Simulation summary

1. Bi2OSe2 (P4/nmm), (102) surface, ending in Se over Se and O: r2SCAN+rVV10 Δz of surface Se (positive away from the slab center) 0.40 Å
2. BaMg5As4 (P-3m1), substitutional oxygen on the arsenic site, 2d position, fractional coordinates 1/3, 2/3, 0.39, growth conditions that best promote this defect: r2SCAN with HSE06 band edges formation energy (E_F = E_g/2) 1.34 eV
3. CaAgP (11-20) (P-62m), terminated by Ag over 2 Ag and, on the other side, terminated by 2 Ca over Ca: r2SCAN mean surface energy γ 1.13 J/m^2, isotropic part of the mean tensile surface stress 0.6 N/m
4. Cd3ZnSe4 (P-43m), Se on Cd's site, in the growth that favours it most: r2SCAN+rVV10 with HSE06 band edges (remark: further charges may be stable) formation energy (E_F = E_g/2) 1.50 eV
5. Sc9Ga3O2 (10-10) (P-3m1), terminated by a half layer of Sc over ScGaO, 2 Sc and ScGa: r2SCAN surface energy per unit area 1.39 J/m^2
6. CdIn4As4S (R3m), hydrogen at an interstitial site, in the growth environment that most promotes this defect: r2SCAN+rVV10 with HSE06 band edges formation energy (E_F = E_g/2) 1.25 eV
7. Ag2Al2SeS3 (001) (C2), terminated by S over Al, from the bulk band edges: r2SCAN conduction band minimum below the vacuum level 4.07 eV
8. Tb3WO6(BO3) (P63), substitutional zirconium on the terbium site: r2SCAN with HSE06 band edges (remark: further charges may be stable) full width at half maximum of the emission band at room temperature for hole capture at charge 0 0.66 eV
9. C12H12F4O8Zn (01-1) (P-1), terminated by a half layer of H over H: r2SCAN+rVV10 surface energy per unit area 0.11 J/m^2
10. δ-germanium disulphide (I41/acd), sulfur self-interstitial, in the growth environment that most promotes this defect: r2SCAN+rVV10 with HSE06 band edges (remark: further charges may be stable) E_form at the VBM (q = +2) 0.07 eV, E_form at the VBM (q = +1) 0.64 eV, E_form at the VBM (q = 0) 1.22 eV, E_form at the VBM (q = -1) 4.40 eV, E_form at the VBM (q = -2) 7.54 eV
11. AlGeP (11-20) (P3m1), terminated by AlGeP over AlGeP, from the bulk band edges: HSE06 conduction band minimum below the vacuum level 3.86 eV
12. MoPt2-type VPt2, neutral vacant platinum site, Pt-rich chemical potentials: r2SCAN formation energy before geometry optimization 2.38 eV, change in net magnetisation 0.2 μB
13. Ca4Si2O7F2 (P21/c), substitutional sulfur on the fluorine site, Wyckoff 4e, fractional coordinates (0.43, 0.51, 0.6), defect formation energy minimized over allowed chemical potentials: r2SCAN with HSE06 band edges formation energy (E_F = E_g/2) 1.99 eV
14. AgAsS (100) (Pnma), terminated by Ag over S, from the bulk band edges: HSE06 conduction band minimum below the vacuum level 4.40 eV
15. indium(II) sulfide (R3m), substitutional nitrogen on the sulfur site, 3a site at x = 0, y = 0, z = 0.29, growth conditions giving the lowest defect formation energy: r2SCAN+rVV10 with HSE06 band edges E_form at the VBM (q = +1) 2.93 eV, E_form at the VBM (q = 0) 2.44 eV, E_form at the VBM (q = -1) 3.14 eV
16. Cd2ZnO3 (100) (Imm2), terminated by Cd2ZnO3 over Cd2ZnO3: r2SCAN Δz of surface Zn (positive away from the slab center) -0.38 Å, Δz of surface Cd (positive away from the slab center) -0.14 Å